Simulation summary

## rhombohedral HgSnS$_2$ (R$\bar{3}$m, no. 166)
mTASK results
calculated bandgap energy: 0.0 eV

## tetragonal ZrIr$_2$Ga (I4/mmm, no. 139)
HSE12s results
calculated bandgap energy: 0.0 eV

## orthorhombic SnSi$_3$ (Cmcm, no. 63)
r2SCAN0 results
calculated bandgap energy: 1.6 eV

## trigonal Hf$_3$TiSe$_5$Te$_3$ (P3m1, no. 156), external pressure of 2 GPa
HSE06 hybrid DFT results
calculated bandgap energy: 0.0 eV

## orthorhombic BaSrCaSiCl$_2$ (Imm2, no. 44)
HSE06 hybrid DFT results
calculated bandgap energy: 0.8 eV

## ScInN2 (R3m)
rSCAN results
calculated bandgap energy: 1.6 eV

## cubic CuZn$_3$Te$_4$ (P$\bar{4}$3m, no. 215)
PBEsol+D3(BJ) results
calculated bandgap energy: 0.0 eV

## monoclinic Sn$_2$TiSe$_4$S$_2$ (C2/m, no. 12)
rVV10 results
calculated bandgap energy: 0.0 eV